## SiO2 on Si0.75Ge0.25(110) strained to Si, Si dangling bond (backed by three Si, a centre of the Pb family) with added O near the interface, 0.8 Å into the Si0.75Ge0.25 from interface 2
HSE06 results
remark: one site in one model; one charge is only metastable; a lower structure may be missing; the passivant also bonds to other atoms; the defect moves or rebonds away from this site; a nearby site is lower; a lower state of another sort isn't counted; this method missed its lab check
transition level above valence band of Si0.75Ge0.25 (0/-1): 1.40 eV

## Te on Si's site near the interface of pseudomorphic Si0.75Ge0.25 on Si(001), 2.1 Å into the Si0.75Ge0.25 from interface 1, at a site bonded to 4 Si
HISS results
remark: one site in one model; includes a wider rearrangement of the stack; the same calculation in HSE06 missed its lab check
transition level above valence band of Si0.75Ge0.25 (+2/+1): 0.75 eV
transition level above valence band of Si0.75Ge0.25 (+1/0): 1.00 eV

## a Ge vacancy near the interface of HfO2/SiO2 on Si0.75Ge0.25(001) strained to Si, 1.7 Å into the Si0.75Ge0.25 from interface 4, the lower (001) face of Si0.75Ge0.25 against SiO2, at a site bonded to 4 Si
HSE06 results
remark: one site in one model; one charge is only metastable; the defect moves or rebonds away from this site; includes a wider rearrangement of the stack; this method missed its lab check
transition level above valence band of Si0.75Ge0.25 (+1/0): -1.05 eV
transition level below conduction band of Si0.75Ge0.25 (+1/0): 1.96 eV
transition level above valence band of amorphous HfO2 (+1/0): 2.45 eV
transition level below conduction band of amorphous HfO2 (+1/0): 3.10 eV
transition level above valence band of amorphous SiO2 (+1/0): 3.02 eV
transition level below conduction band of amorphous SiO2 (+1/0): 4.45 eV